Simulation summary

Y2Se in No. 164
functional: r2SCAN+rVV10
volume: 27.7 Å³/atom

La2Au4AlSi3 in No. 115
functional: r²SCAN
interband ε2 (0.5 eV): 44
interband ε2 (0.75 eV): 25
interband ε2 (1 eV): 21
interband ε2 (1.25 eV): 14
interband ε2 (1.5 eV): 13
interband ε2 (2 eV): 18

Sr6Pd2Au in No. 162
functional: r²SCAN
states at the Fermi level per eV per atom of its element (Sr 4d): 0.52
states at the Fermi level per eV per atom of its element (Pd 4d): 0.042
states at the Fermi level per eV per atom of its element (Au 5d): 0.015

MnBPO4(OH)2 in No. 154
functional: r2SCAN+U
energy above hull: 0.0 meV/atom
density: 3.03 g/cm³

La2Ir9B6 in No. 191
functional: r²SCAN
remark: metallic, and in good metals electrons carry most of the heat
bulk over shear modulus: 1.85
longitudinal sound speed: 5.45 km/s
transverse sound speed: 3.05 km/s
mean sound speed: 3.40 km/s
Debye temperature: 418 K
minimum lattice thermal conductivity: 1.1 W/(m K)

CsRbK2V2O7 in No. 12
functional: r2SCAN shifted to the HSE06 gap
onset of direct absorption at 1 per μm: 5.08 eV
calculated onset above band gap: 0.01 eV
onset of direct absorption at 10 per μm: 5.28 eV
direct absorption at 589 nm: 0.00 per μm
efficiency of an ideal solar cell 0.5 μm thick by direct absorption: 0.0 %

ScVNi2Sn2 in No. 31
functional: r²SCAN
calculated least direct gap with spin-orbit coupling: 0.57 eV

C6H7ClO3 in No. 62
functional: r2SCAN + SOC
valence spin splitting: 0.00 meV
valence spin splitting coefficient α: 0.00 eV Å
conduction spin splitting: 0.00 meV
conduction spin splitting coefficient α: 0.00 eV Å

Cs2Zr(PO4)2 in No. 164
functional: r²SCAN
nearest neighbours (P–O): 1.51 Å
nearest neighbours (Zr–O): 2.08 Å
nearest neighbours (Cs–O): 3.00 Å

EuIn in P4/mmm
functional: r²SCAN
colour CIELAB (L*): 81
colour CIELAB (a*): 0.00
colour CIELAB (b*): -6
colour CIELAB (C*): 6

RaGaSiH in No. 156
functional: r2SCAN shifted to the HSE06 gap
refractive index at long wavelengths: 3.59
electronic permittivity: 12.9
refractive index at 589 nm: 4.17
birefringence at long wavelengths: 0.547
birefringence at 589 nm: 0.692
onset of direct absorption at 1 per μm: 1.43 eV

Cs3SrMn2F9 in P-3m1
functional: r2SCAN+U
formation energy: -3.25 eV/atom

CuIn8 in No. 139
functional: r²SCAN
absorption of a small sphere in water (400 to 700 nm): 3.9 μm²/μm³
absorption of a small sphere in water (700 to 1350 nm): 0.92 μm²/μm³

Rb2Pu2TiS6 in No. 12
functional: r2SCAN+rVV10
formation energy: -1.80 eV/atom

LaBiO2Br2 in P4mm
functional: r2SCAN+rVV10
nearest neighbours (Bi–O): 2.32 Å
nearest neighbours (La–O): 2.40 Å
nearest neighbours (La–Br): 3.19 Å
nearest neighbours (Bi–Br): 3.28 Å

C14H10CoN8O2 in C2/m
functional: r2SCAN+rVV10
mean Bader basin volume (Co): 8.8 Å³
mean Bader basin volume (C): 10.6 Å³
mean Bader basin volume (O): 15.3 Å³
mean Bader basin volume (N): 16.2 Å³
mean Bader basin volume (H): 5.9 Å³

Ba3Ni7B2 in No. 166
functional: r²SCAN
volume: 15.6 Å³/atom

FrPuO4 in No. 123
functional: r2SCAN+U
mean Bader basin volume (Fr): 38.2 Å³
mean Bader basin volume (Pu): 13.2 Å³
mean Bader basin volume (O): 15.6 Å³

Pd9In2Sn in P4/mmm
functional: r²SCAN
states at the Fermi level: 0.67 per eV per atom

TaNiAl in No. 38
functional: r²SCAN
nearest neighbours (Ni–Ni): 2.37 Å
nearest neighbours (Ni–Al): 2.39 Å
nearest neighbours (Ta–Ni): 2.78 Å

La2Pt5Ga4 in No. 69
functional: r²SCAN
permittivity at 633 nm (ε1): -1.3
permittivity at 633 nm (ε2): 15

NiCu4Al5 in C2/m
functional: r²SCAN
mean Bader basin volume (Ni): 19.7 Å³
mean Bader basin volume (Cu): 18.0 Å³
mean Bader basin volume (Al): 8.5 Å³

C5H8F4N2O in C2/c
functional: r2SCAN + SOC
r2SCAN gap with the coupling: 4.86 eV

Pd5GeP in No. 123
functional: r²SCAN
remark: metallic, and in good metals electrons carry most of the heat
bulk over shear modulus: 3.77
longitudinal sound speed: 4.85 km/s
transverse sound speed: 2.15 km/s
mean sound speed: 2.43 km/s
Debye temperature: 293 K
minimum lattice thermal conductivity: 0.84 W/(m K)